Calculated properties

beta-gallium oxide (C2/m), S_{O}-Vac_{Ga} pair, Ga site with 4 O neighbours at a mean 1.84 Å and O site with 3 Ga neighbours at a mean 1.91 Å, magnetic moment 0 μ_B at q = -1 and 1 μ_B at q = -2, metastable configuration at q = -1 / r2SCAN (remark: the same atoms are lower as another defect; a lower electronic state was found; one charge is never the lowest (negative U); one vibration describes it poorly; such values missed their lab check) / mean number of phonons emitted (Huang–Rhys factor) on relaxing in charge state -1 from the charge -2 geometry 23 / effective mode energy in charge state -1, one-dimensional -1/-2 configuration coordinate 60 meV / effective mode energy in charge state -2, one-dimensional -1/-2 configuration coordinate 38 meV